First-principles data

Cu2O(100) with 5.6 bridging OH per nm² (a model of copper's native oxide), reaction [C2H5O]* + Hf(NMe2)4 → NMe2* + [C2H5O]Hf(NMe2)3 (Hf(NMe2)4 = tetrakis(dimethylamido)hafnium) at a full inhibitor layer of ethanol (bound by EtOH + OH* → C2H5O* + H2O; 5.6 per nm²), less one molecule per cell,, 1.43 nm² cell / r2SCAN+rVV10 (remark: not checked against measurements; in the adsorbed product the ligand only bridges to the surface; other bonds change too) / energy change of reaction from isolated reactants to adsorbed products: 0.73 eV
the reaction cyclo[CH2CH2CH2CH2CH2CH]* → cyclo[CH2CH2CH2CH2CHCH]* + H* on Co(0001) / optB88-vdW//rev-vdW-DF2 (remark: not checked against measurements) / reaction energy with each species adsorbed separately: -0.30 eV
the reaction SiCl2I2* → SiClI2* + Cl* on Si/Ti-terminated C54-TiSi2(131) (axes a < b < c) / optB88-vdW//rev-vdW-DF2 (remark: not checked against measurements; an adsorbate has partly split) / reaction energy with each species adsorbed separately: -1.40 eV
pristine W(110), reaction Ru(tmm)(CO)3 → Ru(tmm)(CO)2* + CO* (Ru(tmm)(CO)3 = tricarbonyl(trimethylenemethane)ruthenium) at a full inhibitor layer of butanal (bound by butanal → C4H7O* + ½ H2; 4.0 per nm²), less one molecule per cell,, in-plane cell area 1.48 nm² / r2SCAN+rVV10 (remark: not checked against measurements; the inhibitors move aside, over an unknown barrier) / energy change of reaction from isolated reactants to adsorbed products: -2.78 eV
splitting of chemisorbed CH₃CHCH₂ into adsorbed CH₃CHCH and a hydrogen adatom on Si-terminated WSi₂(112) with the tetragonal structure / optB88-vdW//rev-vdW-DF2 (remark: not checked against measurements) / reaction energy with each species adsorbed separately: -0.03 eV
conversion of the SiI₂OC(CH₃)(CHC(CH₃)(O)) adsorbate to acetylacetonate and SiI₂ adspecies at the Si-terminated (011) face of PtSi (Miller indices for a unit cell with b < a < c), acac: acetylacetonate / RPBE//rev-vdW-DF2 (remark: not checked against measurements) / reaction energy with each species adsorbed separately: 0.43 eV
reaction Mo(CH3NCH2)(N(CH3)2)* → Mo(N(CH3)2)* + CH3NCH2* on Mo(321) / optB88-vdW//rev-vdW-DF2 (remark: this method puts whole depositions too far uphill) / reaction energy with each species adsorbed separately: 0.20 eV
SiO₂ (amorphous, dried, strained exposed Si, 1.4 free OH/nm²), reaction O-H* + PCl3 → O-PCl2* + HCl, in-plane cell area 1.45 nm² / optB88-vdW//r2SCAN+rVV10 (remark: not checked against measurements; one patch of a glass that a learned potential made; the slab has a lower form) / energy change of reaction from isolated reactants to adsorbed products: -0.76 eV / reaction energy between isolated reactants and isolated products: -0.50 eV / by-product desorption energy: 0.27 eV
Si(001) surface with a 2×1 surface unit cell and H termination, reaction SnCl4(g) + H* → SnCl3* + HCl(g) (exchange with a surface group; the two bonds swap partners) at a surface Si atom, in-plane supercell area 2.36 nm² / rev-vdW-DF2//r2SCAN+rVV10 (remark: not checked against measurements; other bonds change too) / energy of the separated products relative to the separated reactants: -0.41 eV / pre-desorption reaction energy, from separated reactants to adsorbed products: -0.66 eV / product desorption energy: 0.25 eV
(0001) surface of β-Si₃N₄ with 6.0 OH and 6.0 NH groups per square nanometre, reaction Hacac → acac* + H* (by O-H scission, opening one of the surface's Si-N bonds; Hacac = acetylacetone (enol)), in-plane cell area 1.50 nm² / optB88-vdW//r2SCAN+rVV10 (remark: not checked against measurements; the slab has a lower form) / energy change of reaction from isolated reactants to adsorbed products: 0.70 eV
reaction CCHCHCCHC* → CHCCHCHC* + C* on Rh(111) precovered with 4.0 CO per nm², slab cell with a surface area of 1.01 nm² / optB88-vdW//rev-vdW-DF2 (remark: not checked against measurements) / reaction energy with each species adsorbed separately: 0.12 eV
splitting of surface-bound CH₃OH into surface-bound CH₃O and H on the ruthenium (0001) surface already carrying 1.3 ethylcyclopentadienyl ligands per square nanometer, slab cell with a surface area of 1.59 nm² / rev-vdW-DF2 (remark: not checked against measurements) / reaction energy with each species adsorbed separately: -0.63 eV
SiH₃OC(CH₃)(CHC(CH₃)(O))* → SiH₂OC(CH₃)(CHC(CH₃)(O))* + H* on Ir(211) / RPBE//rev-vdW-DF2 (remark: not checked against measurements; a lower, chelated state may have been missed; a pose with a barely broken bond is lower) / reaction energy with each species adsorbed separately: -1.69 eV
BPSG with an atomic ratio B:P:Si = 3:2:14 (modeled as Si₂₈B₆P₄O₇₅), reaction Si-O + H2O → Si-OH + H-O of one molecule with one Si-O bond, at a typical Si–O–Si linkage of 144°, breaking bond 1.61 Å, target Si bonded to 4 O, leaving O to 2 Si / r2SCAN on r2SCAN+rVV10 geometries (remark: the same calculation in r2SCAN+rVV10 missed its lab check on reaction energies; the glass is a bond-switching model) / energy change on reaction, starting from the free gas and the gas-free glass (negative when favoured): 0.67 eV
amorphous Al₂O₃ with 7.2 OH/nm², reaction OH* + aniline → NHPh* + H2O, in-plane cell area 1.11 nm² / r2SCAN+rVV10 (remark: not checked against measurements; one patch of a glass that a learned potential made; the slab has a lower form) / energy change of reaction from isolated reactants to adsorbed products: -0.33 eV / reaction energy between isolated reactants and isolated products: 0.28 eV / by-product desorption energy: 0.61 eV
the reaction SiFI2* → SiFI* + I* on Co/Si-terminated CoSi(100) / optB88-vdW//rev-vdW-DF2 (remark: not checked against measurements) / reaction energy with each species adsorbed separately: 0.13 eV
bare MgO(100), etch step HF(g) → F (on 1 Mg) + H (on 1 O) (HF splitting its H-F bond, starting over Mg and O), 1.41 nm² cell / rev-vdW-DF2//r2SCAN+rVV10 (remark: not checked against measurements) / product energy minus the sum of the isolated reactant energies: -1.00 eV
pristine TiN(100), reaction HfCp(OMe)3 → C8H13HfO3* + H* (by C-H scission, with the H going to the surface's N; HfCp(OMe)3 = (cyclopentadienyl)trimethoxohafnium), in-plane cell area 1.16 nm² / rev-vdW-DF2//r2SCAN+rVV10 (remark: not checked against measurements) / energy change of reaction from isolated reactants to adsorbed products: -1.74 eV
bond scission in adsorbed CH₃O yielding CH₃* + O* on the Ni/Si termination of NiSi(010) (Miller indices for b < a < c) / optB88-vdW//rev-vdW-DF2 (remark: not checked against measurements) / reaction energy with each species adsorbed separately: -1.32 eV
conversion of the ring species cyclo[C(CCH)CHCHCHCH]* to cyclo[C(CCH)CCHCHCH]* with release of H* onto Al/Co-terminated CoAl(110) / RPBE//rev-vdW-DF2 (remark: not checked against measurements) / reaction energy with each species adsorbed separately: -0.07 eV
H-terminated GaN(0001), reaction Al(CH3)3(g) + H* → Al(CH3)2* + CH4(g) (exchange with a surface group; the molecule's C atom bonds to the surface group's H atom, and the rest of the molecule stays on the surface) at a surface Ga atom, 0.75 ML H coverage, 1.05 nm² surface cell / rev-vdW-DF2//r2SCAN+rVV10 (remark: not checked against measurements; other bonds change too) / energy of the separated products relative to the separated reactants: -1.50 eV / pre-desorption reaction energy, from separated reactants to adsorbed products: -1.60 eV / product desorption energy: 0.10 eV
elementary step SiHN(CH₃)₂* → SiN(CH₃)₂* + H* on the Si-terminated (011) surface of IrSi (axes b < a < c) / r2SCAN+rVV10//rev-vdW-DF2 (remark: not checked against measurements) / reaction energy with each species adsorbed separately: 0.48 eV
dimerized (100) face of Si₀.₅Ge₀.₅ (2×1 reconstruction, every dimer atom singly H-terminated), reaction Si-H* + AsH3 → Si-AsH2* + H2, in-plane cell area 1.22 nm² / rev-vdW-DF2//r2SCAN+rVV10 (remark: not checked against measurements; one random arrangement of the alloy) / energy change of reaction from isolated reactants to adsorbed products: -0.47 eV / reaction energy between isolated reactants and isolated products: -0.44 eV / by-product desorption energy: 0.03 eV
amorphous SiO₂ with one OH group per six Si atoms (Si₃₆O₇₅H₆ model), reaction Si-O + H2 → Si-H + H-O of one molecule with one Si-O bond, at a typical Si–O–Si linkage of 157°, breaking bond 1.61 Å, target Si bonded to 4 O, leaving O to 2 Si / r2SCAN on r2SCAN+rVV10 geometries (remark: the same calculation in r2SCAN+rVV10 missed its lab check on reaction energies; the glass is a bond-switching model) / energy change on reaction, starting from the free gas and the gas-free glass (negative when favoured): 1.36 eV
dissociation AlI* → Al* + I* on Al/Ni-terminated NiAl(110) / r2SCAN+rVV10//rev-vdW-DF2 (remark: this method puts whole depositions too far uphill) / reaction energy with each species adsorbed separately: 0.57 eV
the reaction Al(C2H5)F2* → Al(C2H5)F* + F* on Al/Ir-terminated IrAl(110) / r2SCAN+rVV10//rev-vdW-DF2 (remark: this method puts whole depositions too far uphill) / reaction energy with each species adsorbed separately: 0.78 eV
amorphous HfO₂ with 6.7 OH/nm², reaction O-[C4H12NSi]* + HfCp2Me2 → O-Hf(C5H5)2Me* + [C4H12NSi]Me (HfCp2Me2 = bis(cyclopentadienyl)dimethylhafnium) at a full inhibitor layer of bis(dimethylamino)dimethylsilane (bound by SiMe2(NMe2)2 + H* → SiC4H12N* + C2H7N; 1.7 per nm²), in-plane cell area 1.19 nm² / HSE06-D3(BJ)//r2SCAN+rVV10 (remark: not checked against measurements; one patch of a glass that a learned potential made) / energy change of reaction from isolated reactants to adsorbed products: -0.99 eV / reaction energy between isolated reactants and isolated products: 0.25 eV
phosphorus-doped oxide (PSG) with 1 P per 8 Si (Si₃₂P₄O₇₄ cell), reaction Si-O + NH3 → Si-NH2 + H-O of one molecule with one Si-O bond, lowest-lying among such bonds considered / r2SCAN on r2SCAN+rVV10 geometries (remark: the same calculation in r2SCAN+rVV10 missed its lab check on reaction energies; the glass is a bond-switching model) / energy change on reaction, starting from the free gas and the gas-free glass (negative when favoured): -0.06 eV
the reaction MoOCl4* → MoOCl3* + Cl* on Mo/Si-terminated tetragonal MoSi2(110) / rev-vdW-DF2 (remark: this method puts whole depositions too far uphill) / reaction energy with each species adsorbed separately: -0.75 eV
amorphous SiC:H with a hydrogen content of 42 at.% (simulation cell Si₄₀C₄₄H₆₀), reaction Si-H + H2O → Si-OH + H2 of one molecule with one Si-H bond, for a single 1.49 Å bond chosen for its low-energy transition state, bond lengths at the attacked atom Si–H 1.49 Å and Si–C 1.86, 1.90 and 1.92 Å, departing H bound to 1 Si / rev-vdW-DF2 on r2SCAN+rVV10 geometries (remark: the same calculation in r2SCAN+rVV10 missed its lab check on reaction energies; the glass is a bond-switching model) / energy of reaction (referenced to the free gas and pristine glass, with the byproduct desorbed to the gas phase, negative when favorable): -0.91 eV
cleavage of nitrogen from surface-bound HCN, with CH and N both staying adsorbed, on Mo₃Si(110) terminated by silicon / optB88-vdW//rev-vdW-DF2 (remark: not checked against measurements) / reaction energy with each species adsorbed separately: 0.05 eV
clean Si(001)-2×1, strained by +1.5% in its plane, reaction S (adatom) + Si (top layer) → S (top layer) + Si (adatom) (an adatom's exchange into the top layer), 2.44 nm² cell / rev-vdW-DF2//r2SCAN+rVV10 (remark: not checked against measurements; a bare dimer is flat rather than buckled in some state; on this stretched face a flat dimer may be lower) / energy of reaction: 0.94 eV / reaction energy into the product at the optimal site identified: 0.77 eV